Simulation summary

## wurtzite AlN with La on 8.33% of the cation sites, (0001) film at +2% biaxial strain, one quasi-random Al44La4N48 cell, single domain
r²SCAN+rVV10 results
e33 (clamped-ion): -0.43 C/m2
internal-strain part of the piezoelectric stress constant e33: 2.35 C/m2
unrelaxed-ion elastic constant C33: 400 GPa

## H-terminated Si0.5Ge0.5(100)-(2×1) (one H per dimer atom), surface Ge atom (bonded to H and 2 Ge, and to Cl of the adsorbate; level with the adsorbate-free surface's top heavy atom) beside reacted Cl2 (split into Cl (on Ge) and Cl (on Si)), 0.82 nm⁻² coverage
r²SCAN on r²SCAN+rVV10 geometries results
remark: one random arrangement of the alloy; other products may be lower
net Bader charge of the germanium atom in the ground state: 0.75 e
net Bader charge of the core-ionized germanium atom, core-hole charge included: 0.58 e

## pristine Cu(111), Cl atom (in ClGa; bonded to Ga) of reacted GaCl3 (split into ClGa (on Cu) and 2 × Cl (on Cu)), 1.14 nm⁻² coverage
r²SCAN on r²SCAN+rVV10 geometries results
remark: other products may be lower
net Bader charge of the chlorine atom in the ground state: -0.54 e
net Bader charge of the core-ionized chlorine atom, core-hole charge included: 0.05 e
Bader electrons gained by the adsorbate upon core-hole creation (overestimates the charge transfer): 0.83

## adsorbed SiHN(CH3)2 on Si-terminated NbSi2(10-12)
rev-vdW-DF2 results
Bader charge on the adsorbate (net): -0.55 e
work-function difference between the surface with and without the adsorbate, one adsorbate per 1.53 nm²: -0.57 eV
highest harmonic wavenumber of the adsorbate: 3030 cm-1

## N-for-O substitution in amorphous Ga-Zn oxide with 1 Ga to every 2 Zn, O site with d(O–Ga) = 1.92 Å and d(O–Zn) = 1.96, 1.99, 2.09 Å in the defect-free cell
HISS results
remark: a learned potential made the glass; not checked against measurements, and a related check on crystals missed; a single hole may be bound too weakly; one site in one model
donor ionization energy (+/0): 1.61 eV
charge-state transition level (0/−) under the CBM: 1.98 eV
charge-state transition level (+/0) referenced to the VBM: 1.84 eV
acceptor ionization energy (0/−): 1.47 eV

## α-cristobalite SiO2(101) with 4.9 single silanols per nm², band of the O-H stretch of hydrogen-bonded OH bonded to Si (the lower in wavenumber of 2 such; one mode per cell) at the reacting site after the step O-H* + SiMe2(NMe2)2 → O-SiMe(NMe2)2* + CH4, 1.6 nm² cell
DFT (PBEsol) results
remark: not checked against measurements; the product may have lower forms
IR intensity per cell with the field normal to the surface: 1300 km/mol

## oxygen vacancy in amorphous InGaZnO4 (cooling rate 3 K/ps), Δμ = 0 relative to ½O2, EF = CBM, sample 2 with 168 atoms
r2SCAN meta-GGA results
remark: a learned potential made the glass; not checked against measurements
formation energy of the most favorable site in the +2 charge state: 2.11 eV
formation energy of the most favorable site in the 0 charge state: 2.94 eV

## diamond (C), Cu on a lattice site (Cu_C), charge -2, spin 1/2, about Cs symmetry, nucleus: C with 4 C at 1.53 to 1.55 Å, 3.87 Å from the atom with the most spin, mean of 2 alike
r²SCAN on HSE06 geometries results
N↑ − N↓ in the atom's Voronoi cell: 0.014 electrons

## Si–N bond cleavage by HF together with H3O⁺ in the silicon nitride cluster model Si(NH2)F2-NH2 in aqueous solution, associative route in 1 M pre-associated etchant with 3 extra explicit solvent waters
r²SCAN-D4/SMD//B3LYP-D4 results
remark: this method missed its lab check; the change with temperature is unreliable; ωB97M-V's Si-N barriers are far below those from measured etch rates
log10 of the reaction rate per bond in 1/s from the Eyring equation at 80 °C with the preassociated etchant complex at 1 M: 2.1

## gaseous ZrCl3, name: zirconium trichloride
binary-encounter-Bethe (BEB) theory on Hartree-Fock orbitals with an ωB97M-V threshold results
remark: not checked against measurements; Hartree-Fock's electronic state may differ from DFT's
σ_max (total electron-impact ionization): 13.1 Å²
energy of the electron-impact ionisation cross-section maximum: 70 eV

## gaseous Al(iBu), name: isobutylaluminium
ωB97M-V//ωB97X-D3(BJ) results
Al 3s contribution to the orbital from which the electron is removed in vertical ionisation: 32 %
C 2p contribution to the orbital from which the electron is removed in vertical ionisation: 29 %
Al 3p contribution to the orbital from which the electron is removed in vertical ionisation: 27 %
H 1s contribution to the orbital from which the electron is removed in vertical ionisation: 5 %
fraction of the orbital vacated by vertical ionization not spanned by the occupied free-atom shells: 4 %
RMS radius of the orbital vacated by vertical ionization: 2.0 Å

## hydrogen-occupied oxygen vacancy (one H) in a-In-Ga-Zn-O, metal atomic ratio In:Ga:Zn = 3:1:1, site-averaged
DD-PBE0 + transition-state theory with r²SCAN prefactors results
remark: a learned potential made the glass; not checked against measurements; in r2SCAN it would probably ionise first at some sites
log10 of the hop rate (s⁻¹) for the lowest-barrier H jump between metal atoms, charge state +1, 100 °C: -5.5
log10 of the hop rate (s⁻¹) for the lowest-barrier H jump between metal atoms, charge state +1, 250 °C: -0.2
log10 of the hop rate (s⁻¹) for the lowest-barrier H jump between metal atoms, charge state +1, 400 °C: 2.8

## cyclo[C(C(C)(CH3))CHCHC(CH2)CHCH]* + O* → cyclo[C(C(C)(CH2))CHCHC(CH2)CHCH]* + OH* on Ru(0001)
rev-vdW-DF2 results
remark: the barrier may be too low, as DFT didn't follow the whole path
d(C–H) at the transition state for the bond being cleaved: 1.61 Å
H-O separation at the saddle point for the nascent bond: 1.09 Å
magnitude of the imaginary frequency at the transition state in the rigid-slab approximation: 514 cm-1
net charge on the adsorbate at the saddle point (Bader partitioning): -1.57 e
ZPE correction to Ea,fwd: -0.15 eV

## wurtzite AlN doped with 50% Sc on the cation sites, (0001) epitaxial film, 0% biaxial strain, alloy modeled by one Al24Sc24N48 SQS
r²SCAN+rVV10 results
ECN of Al: 3.9
mean interatomic distance from Al to its bonded neighbors: 1.914 Å
ECN of Sc: 4.1
mean interatomic distance from Sc to its bonded neighbors: 2.097 Å
ECN of N: 3.8
mean interatomic distance from N to its bonded neighbors: 1.985 Å

## antipolar orthorhombic (Pbca) Hf0.5Zr0.5O2 with Sc on 6.25% of the cation sites and Ta on 6.25% of the cation sites, stress-free, one quasi-random Hf14Zr14Sc2Ta2O64 cell
DFT (PBEsol) results
remark: not checked against measurements
shortest edge length of the pseudo-cubic unit cell: 4.992 Å
intermediate axis length of the pseudocubic unit cell: 5.048 Å
pseudocubic long-axis length: 5.220 Å

## trigonal W2C in P-31m, #162
r2SCAN meta-GGA results
clamped-ion bulk modulus under uniform strain: 356 GPa